Computed values

crystal, symmetry, case, functional, result
Ti₃Ru₂, "P4/mmm, tetragonal", -, MACE-MPA-0 (machine-learned potential), formation energy -0.62 eV/atom
Ga₃Al₂BAs₆, "P1, triclinic", "germanium replacing aluminum (site 1 of 2), 1 in 4", HSE06, substitution energy 2.00 eV
Ca₃Mg₆SbP₂As₃, "P31m, trigonal", -, evGW0@r2SCAN, calculated band gap 2.23 eV
Ba₂MgAgAl₄, "C2/m, monoclinic", -, PET-OMAD-S (machine-learned potential), formation energy -0.13 eV/atom